Computed values

formula; case; method; remark; core-level C 1s binding-energy shift (relative to C bonded to 3 H and Si in gaseous SiMe3(NMe2)) [eV]
a-SiO2 (4.1 OH/nm²); "C atom (in a molecule with no bond to the surface; bonded to 3 H and Si; one of 3 alike) of intact adsorbed SiMe3(NMe2), θ = 0.69 nm⁻²"; HSE06 ΔSCF on r2SCAN+rVV10 geometries; "not checked against measurements; one small patch, and a learned potential made the glass; the surface is metastable, as it has a lower form"; -0.24